At the HSE level, the neutral point defect Zn(Ca) in tetragonal Ca₂AgZn₄Ge₃ (P-4m2, tetragonal) (30-atom host supercell, chemical potentials taken from the elemental phases) (remark: doubtful: it includes the strain energy of another functional's geometry) shows an E_form of 2.67 eV.
At the PBEsol+D3(BJ) level, rhombohedral Na₃InCl₆ (R-3, rhombohedral) shows a calculated largest energy gap near the Fermi level of 3.591 eV and a calculated energy gap between occupied and unoccupied states of 3.591 eV.
According to HISS, orthorhombic Ir₅RhAl₆(010) (Cmmm, orthorhombic) (12.7 Å slab) has a calculated energy gap of 0.00 eV.
According to GGA-PBEsol, S substituting for O in La5Sn3O (Fmmm) (1 in 4) has a DOS near EF (about ±0.4 eV) of 0.868 states/eV per atom.
According to r²SCAN, monoclinic Sr₂Zr₃O₈ (C2/m, monoclinic) has an average electron effective mass of 1.29 m_0.
At the TM level, hexagonal Hf₆MnSn₂ (P-62m, hexagonal) shows a DOS near EF (about ±0.4 eV) of 0.872 states/eV per atom.
According to GGA-PBEsol, the (10-10) surface of Na3LuCl6 (R-3) (8.1 Å film) has an E_vac − E_VBM of 6.93 eV.
According to HISS, the neutral point defect V(Mn) (next to 6 Mn) in trigonal Zr₃Mn₈Ga (P3m1, trigonal) (supercell size: 36 atoms) has a DOS near EF (about ±0.4 eV) of 0.339 states/eV per atom, a spin polarisation in the vicinity of the Fermi level of -3.88 % and a maximum atom-resolved spin moment of 3.772 μ_B.
At the GGA-PBEsol level, orthorhombic Cs₂Te₃ (Immm, orthorhombic) shows a ΔHf of -0.77 eV atom⁻¹.
According to rVV10, monoclinic IrSnS₄ (P2/m, monoclinic) has a bulk elastic modulus of 58 GPa.
According to r²SCAN+D3(BJ), the neutral point defect V(Te) in orthorhombic Zn₄Se₃Te (Pmm2, orthorhombic) (32-atom host supercell, chemical potentials taken from the elemental phases) has an E_form of 2.10 eV.
At the GGA-PBEsol level, the point defect Sc(Ti) (site 2 of 2) in hexagonal Ti₄InC₂P (P-6m2, hexagonal) (1 in every 16 substituted) shows a substitution energy of 0.45 eV.
At the TM level, monoclinic BaCoS₂O₈ (C2/m, monoclinic) (remark: doubtful: it includes the strain energy of another functional's geometry) shows a ΔHf of -1.81 eV atom⁻¹.
According to PBEsol+DMFT, the point defect Ge(O) (site 3 of 3) in monoclinic calcium metavanadate (CaV₂O₆) (C2/m, monoclinic) (1 in every 18 substituted) has a largest long-lived d-shell local moment in the paramagnetic state of 1.035 μ_B and a largest instantaneous d-shell magnetic moment of 1.665 μ_B.
At the GGA-PBEsol level, monoclinic Ti₄MoBi (C2/m, monoclinic) shows a calculated energy gap of 0.00 eV.
According to HSEsol, the point defect Al(Si) (6-fold site) in trigonal Sc₃Si₅ (P31m, trigonal) (1 in every 15 substituted) has a DOS near EF (about ±0.4 eV) of 0.275 states/eV per atom.
According to GGA-PBEsol, the point defect Ca(Cd) in tetragonal cadmium indium oxide (CdIn₂O₄) (I4₁/amd, tetragonal) (1 in every 4 substituted) has a substitution energy of -3.94 eV.
According to TM, the point defect Ti(V) (site 2 of 3) in rhombohedral vanadium trioxide (V₂O₃) (R-3, rhombohedral) (25% Ti doping) has a DOS near EF (about ±0.4 eV) of 0.631 states/eV per atom, a spin polarisation in the vicinity of the Fermi level of 43.29 %, a total magnetic moment per cell of 4.479 μ_B and a maximum atom-resolved spin moment of 1.579 μ_B.
At the MS2 level, B substituting for Si (site 3 of 3) in Si7CGe6 (R3) (1 in 14) (remark: doubtful: it includes the strain energy of another functional's geometry) shows a substitution energy of 0.93 eV.
According to PET-OMAD-S (machine-learned potential), Mo3WOs2Te8 (P1) has a polycrystalline transverse sound velocity of 1.536 km s⁻¹ and a Debye temperature derived from elastic moduli of 175.5 K.
According to GGA-PBEsol, monoclinic CdMg₄ZnTe₆ (Cm, monoclinic) has a calculated energy gap of 1.75 eV.
According to HSE12s, orthorhombic Ni₃CuAl₂(100) (Cmmm, orthorhombic) (6.9 Å slab) has a DOS near EF (about ±0.2 eV) of 0.464 states/eV per atom.
At the r²SCAN level, monoclinic Sn₂Si₃Ge (P2₁, monoclinic) (remark: doubtful: it includes the strain energy of another functional's geometry) shows a formation energy referenced to the P21 phases of SiGe and SnSi of -28.60 meV/atom.
At the r²SCAN level, monoclinic Cd₇HgS₇Se (Cm, monoclinic) shows a lattice parameter a of 13.63 angstrom, a b of 8.377 angstrom and a length of lattice vector c of 9.954 angstrom.